Simulation summary

VNbZrCaO$_8$ (I$\bar{4}$m2) by hybrid DFT (HSE06) (remark: doubtful: it includes the strain energy of another functional's geometry) → energy relative to the composition-weighted average of CaZrV$_2$O$_8$ and CaZrNb$_2$O$_8$ in their I$\bar{4}$m2 forms -14.90 meV/atom